Computed values

W (110), bare, MoCl5 adsorbed on a full inhibitor layer of butanethiol (bound by BuSH → C4H9* + S* + ½ H2; 2.7 per nm²), less one molecule per cell,, in-plane cell area 1.48 nm²
functional: r²SCAN+rVV10
d_min(Cl_molecule–W_surface): 2.47 angstrom
d_min(Mo_molecule–W_surface): 2.60 angstrom
z-position of the precursor Mo relative to the top heavy atom of the undisturbed layer: -2.2 angstrom
net molecular charge in the adsorbed state (Bader partitioning): -1.80 e